At the GGA-PBEsol level, a neutral Si vacancy in ringwoodite (magnesium orthosilicate) (56-atom host supercell, chemical potentials taken from the elemental phases) (remark: doubtful: it includes the strain energy of another functional's geometry) shows a ΔE<sub>f</sub> of 16.25 eV.
At the MACE-MPA-0+D3(BJ) (machine-learned potential) level, a neutral Se vacancy in sphalerite-type cadmium selenide (supercell size: 32 atoms, chemical potential limit: Cd-rich) shows a ΔE<sub>f</sub> of 1.47 eV.
According to r²SCAN, a neutral Ge vacancy in Si<sub>4</sub>C<sub>3</sub>Ge (P-43m) (64-atom host supercell, chemical potentials taken from the elemental phases) (remark: doubtful) has a ΔE<sub>f</sub> of 0.76 eV.
According to PBE+D3(BJ), a neutral Se vacancy (3-fold site) in rhombohedral antimony selenide (supercell size: 35 atoms, chemical potential limit: Se-rich) has a ΔE<sub>f</sub> of 1.63 eV.
According to r²SCAN, a neutral As vacancy (site 2 of 2) in In<sub>7</sub>PAs<sub>6</sub> (R3) (28-atom host supercell, chemical potentials taken from the elemental phases) has a ΔE<sub>f</sub> of 3.00 eV.
According to GGA-PBEsol, a neutral Cd vacancy in Cd2TeSe (C222) (under -3.6% of biaxial strain in the (110) plane ({100} on the underlying cubic axes), 32-atom cell, from the pure elements) has a ΔE<sub>f</sub> of 2.43 eV.
According to GGA-PBE, a neutral In antisite on the Ga site in CuAu-ordered In<sub>0.5</sub>Ga<sub>0.5</sub>Sb (32-atom host supercell, chemical potentials taken from the elemental phases) (remark: doubtful: it includes the strain energy of another functional's geometry) has a ΔE<sub>f</sub> of 0.37 eV.
At the LDA level, a neutral Te vacancy in cadmium telluride (supercell size: 32 atoms, chemical potential limit: Cd-rich) (remark: doubtful) shows a ΔE<sub>f</sub> of 2.03 eV.
According to r²SCAN+D3(BJ), a neutral O vacancy in BiGaO<sub>3</sub> (R3c) (30-atom host supercell, chemical potentials taken from the elemental phases) has a ΔE<sub>f</sub> of 4.56 eV.
At the r²SCAN+rVV10 level, a neutral Cu vacancy in Cu2GaAlO4 (C2/m) (under +2.4% of biaxial strain in the (10-10) plane, 32-atom cell, from the pure elements) (remark: doubtful: it includes the strain energy of another functional's geometry) shows a ΔE<sub>f</sub> of 1.35 eV.
According to PBE+D3(BJ), a neutral Mo vacancy (next to 3 S and 3 Se) in ordered MoS<sub>0.5</sub>Se<sub>1.5</sub> (P3m1) (24-atom host supercell, chemical potentials taken from the elemental phases) has a ΔE<sub>f</sub> of 5.83 eV.
According to GGA-PBE, a neutral S antisite on the Pt site (site 3 of 3) in SnPt<sub>3</sub>S<sub>4</sub>Se<sub>4</sub> (P2/m) (24-atom host supercell, chemical potentials taken from the elemental phases) (remark: doubtful: it includes the strain energy of another functional's geometry) has a ΔE<sub>f</sub> of 2.80 eV.
According to GGA-PBEsol, a neutral N vacancy (next to 2 Mo and 4 Nb) in NbMoN<sub>2</sub> (Pmm2) (32-atom host supercell, chemical potentials taken from the elemental phases) (remark: doubtful: it includes the strain energy of another functional's geometry) has a ΔE<sub>f</sub> of 3.03 eV.
According to r²SCAN, a neutral Ir antisite on the Co site in IrCoNiAl<sub>3</sub> (P4mm) (24-atom host supercell, chemical potentials taken from the elemental phases) (remark: doubtful: it includes the strain energy of another functional's geometry) has a ΔE<sub>f</sub> of -0.90 eV.
According to GGA-PBE, a neutral O interstitial in rock-salt LaAs (Fm-3m) (32-atom cell, La-rich) has a ΔE<sub>f</sub> of -2.18 eV.
At the GGA-PBE level, a neutral Sb antisite on the Al site (site 4 of 6) in ordered AlAs<sub>0.5</sub>Sb<sub>0.5</sub> (P1) (24-atom host supercell, chemical potentials taken from the elemental phases) shows a ΔE<sub>f</sub> of 1.80 eV.
According to r²SCAN, a neutral Al vacancy (3-fold site) in Al<sub>2</sub>NP (R3m) (28-atom host supercell, chemical potentials taken from the elemental phases) (remark: doubtful: it includes the strain energy of another functional's geometry) has a ΔE<sub>f</sub> of 3.43 eV.
According to r²SCAN, a neutral Ge vacancy (site 3 of 3) in Ge<sub>3</sub>Si<sub>11</sub> (Cm) (supercell size: 56 atoms, chemical potential limit: Ge-rich) has a ΔE<sub>f</sub> of 3.95 eV.
According to r²SCAN+rVV10, a neutral Mg antisite on the Cd site in ordered Mg<sub>0.5</sub>Cd<sub>0.5</sub>S<sub>0.5</sub>Se<sub>0.5</sub> (P3m1) (36-atom host supercell, chemical potentials taken from the elemental phases) (remark: doubtful: it includes the strain energy of another functional's geometry) has a ΔE<sub>f</sub> of -1.56 eV.
According to AM05, a neutral Si vacancy (site 1 of 4) in W3MoSi8 (P2/m) (24-atom cell, from the pure elements) (remark: doubtful: it includes the strain energy of another functional's geometry) has a ΔE<sub>f</sub> of 3.36 eV.
According to PET-OMat-S+D3(BJ) (machine-learned potential), a neutral Te antisite on the Se site (6-fold site) in a sheet of ordered Sb<sub>2</sub>S<sub>0.5</sub>SeTe<sub>1.5</sub> (20-atom host supercell, chemical potentials taken from the elemental phases) has a ΔE<sub>f</sub> of 0.37 eV.
At the GGA-PBE level, neutral interstitial C in ordered Sn<sub>0.2</sub>Si<sub>0.8</sub>C (R3m) (30-atom host supercell, chemical potentials taken from the elemental phases) shows a ΔE<sub>f</sub> of 5.15 eV.
According to GGA-PBEsol, neutral interstitial O in ordered InGa<sub>0.5</sub>Al<sub>0.5</sub>O<sub>3</sub> (P-6m2) (30-atom host supercell, chemical potentials taken from the elemental phases) has a ΔE<sub>f</sub> of 1.80 eV.
At the PET-OMat-S (machine-learned potential) level, a neutral S vacancy (site 4 of 4) in zinc sulfide (R3m) (supercell size: 32 atoms, chemical potential limit: Zn-rich) shows a ΔE<sub>f</sub> of 2.00 eV.
According to GGA-PBEsol, a neutral F vacancy in cubic aluminum fluoride (supercell size: 32 atoms, chemical potential limit: F-rich) has a ΔE<sub>f</sub> of 6.88 eV.
At the GGA-PBE level, a neutral Pd-on-Au antisite in PdAu (R-3m) (32-atom cell, Pd-rich) (remark: doubtful: it includes the strain energy of another functional's geometry) shows a ΔE<sub>f</sub> of -0.03 eV.
At the GGA-PBE level, neutral interstitial N in GaAl<sub>2</sub>BN<sub>4</sub> (Aem2) (32-atom host supercell, chemical potentials taken from the elemental phases) shows a ΔE<sub>f</sub> of 4.02 eV.
According to GGA-PBE, a neutral Sn antisite on the Si site (site 3 of 5) in ordered Sn<sub>0.25</sub>Si<sub>1.25</sub>Ge<sub>0.5</sub>C (P3m1) (36-atom host supercell, chemical potentials taken from the elemental phases) has a ΔE<sub>f</sub> of 1.78 eV.
According to GGA-PBE, neutral H in an interstitial position in ordered KTa<sub>0.5</sub>Nb<sub>0.5</sub>O<sub>3</sub> (P4/mmm) (40-atom host supercell, chemical potentials taken from the elemental phases) (remark: doubtful: it includes the strain energy of another functional's geometry) has a ΔE<sub>f</sub> of 3.34 eV.
According to SevenNet-l3i5 (machine-learned potential), a neutral N vacancy (site 1 of 2) in Ta<sub>6</sub>CN<sub>2</sub> (P312) (27-atom host supercell, chemical potentials taken from the elemental phases) has a ΔE<sub>f</sub> of 2.76 eV.
According to SevenNet-l3i5 (machine-learned potential), neutral B in an interstitial position in rock salt lutetium monosulfide (Fm-3m) (supercell size: 32 atoms, chemical potential limit: Lu-rich) has a ΔE<sub>f</sub> of 2.45 eV.
According to PET-OMat-S (machine-learned potential), a neutral Ni vacancy in PdNiSi<sub>2</sub> (Pmn2<sub>1</sub>) (32-atom host supercell, chemical potentials taken from the elemental phases) has a ΔE<sub>f</sub> of 1.85 eV.